DFT results

## W<sub>2</sub>MoO<sub>9</sub> in #65
DFT-PBE results
longest distance from O to its first shell of neighbours: 1.921 Å

## high-temperature V<sub>3</sub>O<sub>5</sub>, under biaxial strain of -2% in the (001) plane
DFT-PBEsol results
longest distance from O to its first shell of neighbours: 2.082 Å
strain normal to the (001) plane: 1.898 %

## sinoite (Si<sub>2</sub>N<sub>2</sub>O), -0.5% [001] uniaxial strain
DFT-PBE results
longest distance from O to its first shell of neighbours: 1.639 Å
mean transverse strain: 0.060 %

## CdZn<sub>2</sub>O<sub>3</sub> in #36, under biaxial strain of -1% in the (001) plane
DFT-PBE results
longest distance from O to its first shell of neighbours: 2.237 Å
strain normal to the (001) plane: 1.035 %

## SiO2 in Pna21
DFT-PBEsol results
longest distance from O to its first shell of neighbours: 1.620 Å

## TaNbO<sub>5</sub> in #6, under biaxial strain of -2% in the (001) plane
DFT-PBEsol results
longest distance from O to its first shell of neighbours: 2.169 Å
strain normal to the (001) plane: 1.254 %

## Nb<sub>2</sub>O<sub>5</sub> in #25, under biaxial strain of +4.5% in the (001) plane
DFT-PBE results
longest distance from O to its first shell of neighbours: 2.104 Å
strain normal to the (001) plane: -2.538 %

## TiRuO4 in Pmn21, -0.75% uniaxial strain along [001]
DFT-PBEsol results
longest distance from O to its first shell of neighbours: 1.985 Å
mean transverse strain: 0.323 %

## BaSrTi2O6 in Amm2, -2.4% biaxial strain in the (001) plane
DFT-PBEsol results
longest distance from O to its first shell of neighbours: 2.066 Å
strain normal to the (001) plane: 1.582 %

## InScAl<sub>2</sub>O<sub>6</sub> in #14, under biaxial strain of +0.5% in the (001) plane
DFT-PBE results
longest distance from O to its first shell of neighbours: 1.854 Å
strain normal to the (001) plane: -0.271 %

## GeSi<sub>2</sub>O<sub>6</sub> in #21
DFT-PBEsol results
remark: doubtful
longest distance from O to its first shell of neighbours: 1.731 Å

## Cd<sub>2</sub>Mn<sub>3</sub>O<sub>8</sub> in #12, under biaxial strain of -1.5% in the (010) plane
DFT (LDA) results
longest distance from O to its first shell of neighbours: 1.963 Å
strain normal to the (010) plane: 1.247 %